Compound	Space group	Case	Method	Result	expt.
GdZrH4	P4/mmm, no. 123	-	r2SCAN	ρ_calc 6.62 g/cm3; formation energy with respect to competing phases 9 meV per atom; cohesion energy 3.85 eV atom⁻¹; total DOS at the Fermi energy 0.14 per eV per atom	-
NaB3CN2	Pm, no. 6	spin-unpolarized	r2SCAN	ρ_calc 2.03 g/cm3; cohesion energy 6.13 eV atom⁻¹	-
MnS2 (manganese disulphide)	Pnnm, no. 58	-	r2SCAN+rVV10	ρ_calc 3.56 g/cm3; formation energy with respect to competing phases 91 meV per atom; cohesion energy 3.91 eV atom⁻¹	MnS2 (hauerite, Pa-3): density = 3.46 g/cm³ (from specific gravity)
W3Ir	P6_3/mmc, no. 194	-	r2SCAN	ρ_calc 19.92 g/cm3; formation energy with respect to competing phases 324 meV per atom; cohesion energy 7.58 eV atom⁻¹; total DOS at the Fermi energy 1.13 per eV per atom	-